## fluorinated alpha-Al2O3(0001), 10.2 F/nm², reaction AlBr2* + F* + SiBr4(g) → AlBr3* + SiFBr3(g) at a top Al atom (originally bonded to 3 F and 3 O), rebuilt surface, 1.37 nm² simulation cell
HSE06-D3(BJ)//r2SCAN+rVV10 results
remark: not checked against measurements; a state may be metastable; the starting site has a lower form; the surface has many rebuilt forms, and lower ones may exist
reaction energy of the ligand's uptake: -0.18 eV

## amorphous-state AlF3, reaction Al* + F* + HBr(g) → AlBr* + HF(g) at a top Al atom (originally bonded to 5 F), 1.39 nm^2 surface supercell
ωB97M-V//r2SCAN+rVV10 results
remark: not checked against measurements; one site of one small amorphous model
reaction energy of the ligand's uptake: 0.32 eV

## non-crystalline HfO2 with 6.7 F atoms per square nanometre, reaction Hf(C2H5)3* + F* + C2H6(g) → Hf(C2H5)4* + HF(g) at a top Hf atom (originally bonded to 5 F and 1 O), 1.19 nm^2 surface supercell
r2SCAN+rVV10 results
remark: not checked against measurements; a state may be metastable; one patch of a glass that a learned potential made; the surface is metastable, as it has a lower form
reaction energy of the ligand's uptake: 3.44 eV

## GaF3(01-12) at its fivefold site, reaction Ga(acac)2* + F* + Sn(acac)2(g) → Ga(acac)3* + SnF(acac)(g) at a top Ga atom (originally bonded to 5 F), 2.01 nm² cell
HSE06-D3(BJ)//r2SCAN+rVV10 results
remark: not checked against measurements; a state may be metastable
reaction energy of the ligand's uptake: 0.84 eV

## amorphous-state ZrF4, reaction Zr(acac)* + F* + Hacac(g) → Zr(acac)2* + HF(g) at a top Zr atom (originally bonded to 6 F), 1.39 nm^2 surface supercell
rev-vdW-DF2//r2SCAN+rVV10 results
remark: not checked against measurements; a state may be metastable; crowded by its periodic images; one site of one small amorphous model
reaction energy of the ligand's uptake: -0.30 eV

## NiCl2(10-14) plus one NiCl2 unit, reaction Ni* + Cl* + Hacac(g) → Ni(acac)* + HCl(g) at the added Ni atom (originally bonded to 4 Cl), 1.44 nm^2 surface supercell
ωB97M-V//r2SCAN+rVV10 results
remark: not checked against measurements
reaction energy of the ligand's uptake: -0.82 eV

## α-cristobalite SiO2(101) at a surface fluorine density of 4.9 nm⁻², reaction Si* + F* + H2(g) → SiH* + HF(g) at a top Si atom (originally bonded to 3 O and 1 F), 1.63 nm^2 surface supercell
ωB97M-V//r2SCAN+rVV10 results
remark: not checked against measurements
reaction energy of the ligand's uptake: 1.36 eV

## clean In2O3(111) surface of the bixbyite phase, reaction In(tfac)2* + Htfac(g) → In(tfac)3* + H* (on O) (tfac = trifluoroacetylacetonate) at a top In atom (originally bonded to 5 O), 1.78 nm^2 surface supercell
r2SCAN+rVV10 results
remark: not checked against measurements; a state may be metastable; crowded by its periodic images
reaction energy of the ligand's uptake: -1.39 eV

## β-ZrF4(100), reaction Zr(acac)2* + F* + Hacac(g) → Zr(acac)3* + HF(g) at a top Zr atom (originally bonded to 6 F), 1.54 nm² cell
RPBE//r2SCAN+rVV10 results
remark: not checked against measurements; a state may be metastable; crowded by its periodic images
reaction energy of the ligand's uptake: 1.80 eV

## clean (10-10) facet of wurtzite-structure ZnO, reaction Zn* + HCOOH(g) → Zn(HCOO)* + H* (on O) at a top Zn atom (originally bonded to 3 O), 1.34 nm^2 surface supercell
r2SCAN+rVV10 results
remark: not checked against measurements
reaction energy of the ligand's uptake: -2.39 eV

## fluorinated m-ZrO2(-111) with 18.0 F/nm², reaction Zr(CH3)* + F* + CH4(g) → Zr(CH3)2* + HF(g) at a top Zr atom (originally bonded to already come out onto the surface, 6.4 Å from its site, and has 6 F), rebuilt surface, 1.33 nm² simulation cell
HSE06-D3(BJ)//r2SCAN+rVV10 results
remark: not checked against measurements; includes a rearrangement of the surface; the surface has many rebuilt forms, and lower ones may exist; the surface is metastable, as it has a lower form
reaction energy of the ligand's uptake: 2.42 eV

## fluorinated β-phase Ga2O3(010) with 11.6 F per square nanometre, reaction Ga* + DME(g) → Ga(DME)* (DME = 1,2-dimethoxyethane) at a top Ga atom (originally bonded to 3 F and 2 O), 1.37 nm^2 surface supercell
r2SCAN+rVV10 results
remark: not checked against measurements; the surface is metastable, as it has a lower form
reaction energy of the ligand's uptake: -2.19 eV